First-principles data

We ran HSE on Cd on In's site next to O on P's site in zinc-blende InP (F-43m) and found that its binding energy (positive if they attract) (Cd_In(-1) + O_P(+1) → Cd_In–O_P(0)) is 0.80 eV.

We ran PBE0 on the complex formed by a substitutional magnesium impurity at the zirconium site and a substitutional lanthanum impurity at the zirconium site in monoclinic O2Zr (P2_1/c, #14) (remark: the host may rearrange around La_Zr–Mg_Zr(0)) and found that its binding energy (positive if they attract) (La_Zr(0) + Mg_Zr(0) → La_Zr–Mg_Zr(0)) is 1.08 eV.

When the complex formed by sodium in an interstitial position and a substitutional boron impurity at the silicon site in quartz (O2Si) (P3_221, #154) is calculated with HSE, the binding energy (positive if they attract) (Fermi level at the valence band's top) is 0.26 eV, the binding energy (positive if they attract) (Fermi level at mid-gap) is 1.38 eV and the binding energy (positive if they attract) (between neutral defects) is 6.89 eV.

We ran HSE on Be on Ga's site next to a vacancy of As in CuAu-I ordered InGaAs2 (P-4m2) (an ordered alloy) and found that its binding energy (positive if they attract) (Be_Ga(-1) + v_As(+1) + 2 h⁺ → Be_Ga–v_As(+2)) is 0.68 eV and its binding energy (positive if they attract) (Be_Ga(-1) + v_As(+1) → Be_Ga–v_As(0)) is 0.59 eV.

We ran HSE on the complex formed by a titanium-site vacancy and a substitutional fluorine impurity at the oxygen site in anatase O2Ti and found that its binding energy (positive if they attract) (F_O(+1) + v_Ti(-4) → F_O–v_Ti(-3)) is 0.77 eV.

When the complex formed by substitutional beryllium and substitutional aluminum in cubic diamond (C) is calculated with r²SCAN, the binding energy (positive if they attract) (Al_C(0) + Be_C(+1) → Al_C–Be_C(+1)) is 4.99 eV, the binding energy (positive if they attract) (Al_C(0) + Be_C(0) → Al_C–Be_C(0)) is 4.66 eV and the binding energy (positive if they attract) (Al_C(-1) + Be_C(0) → Al_C–Be_C(-1)) is 4.31 eV.

When the complex formed by a hafnium-site vacancy and a substitutional tungsten impurity at the hafnium site in monoclinic HfO2 (P2_1/c, #14) is calculated with PBE0 (remark: the host may rearrange around W_Hf–v_Hf(+1); W_Hf–v_Hf can rearrange into a lower defect; the host may rearrange around v_Hf(-1)), the binding energy (positive if they attract) (W_Hf(+2) + v_Hf(-1) → W_Hf–v_Hf(+1)) is 0.93 eV.

When the complex formed by a native oxygen interstitial and a substitutional germanium impurity at the aluminum site in alpha-Al2O3 is calculated with r²SCAN, the binding energy (positive if they attract) (Ge_Al(+1) + O_i(+1) → Ge_Al–O_i(+2)) is -0.35 eV, the binding energy (positive if they attract) (Ge_Al(+1) + O_i(0) → Ge_Al–O_i(+1)) is -0.14 eV, the binding energy (positive if they attract) (Ge_Al(+1) + O_i(-2) → Ge_Al–O_i(-1)) is 0.97 eV and the binding energy (positive if they attract) (Ge_Al(-1) + O_i(-2) → Ge_Al–O_i(-3)) is 0.08 eV.